Calculated properties

| Formula | System | Functional | Remark | Result |
|---|---|---|---|---|
| α-cristobalite SiO2(101) slab bearing 4.9 single silanols (≡Si-OH) per square nanometer of surface | band of the torsion of OH bonded to Si (mixed with the bend of OH bonded to Ta; the higher in wavenumber of 2 such; one mode per cell) at the reacting site before the step Ta-O-H* + HfCl4 → Ta-O-HfCl3* + HCl (earlier: TaCl5 binds at O-H and loses Cl as HCl, then H2O replaces the grafted group's Cl with OH, releasing HCl (four times)), cell area 1.6 nm² | PBEsol | not checked against measurements; rough, from few k-points | IR intensity per cell summed over both in-plane directions 88 km/mol |
| bare amorphous InGaZnO4 | band of the antisymmetric C-H stretch of CH3 bonded to two Zn (the lower in wavenumber of 2 such; one mode per cell) at the reacting site after the step AlMe2* → AlMe* + Me* (earlier: AlMe3 monomer dissociates at its bond to Me), 1.2 nm² cell | rev-vdW-DF2 | not checked against measurements; one small patch, and a learned potential made the glass; the product may have lower forms | IR intensity per cell with the field normal to the surface 0.3 km/mol |